crystal	system	method	remark	Bader charge on the adsorbate (net, positive for electron loss) [e]
AlMe2Cl adsorbed on Si(111), with one OH on each top Si atom	coverage 0.87 per nm², intact	r²SCAN+rVV10	an idealized termination; some Bader basins are ill defined	0.08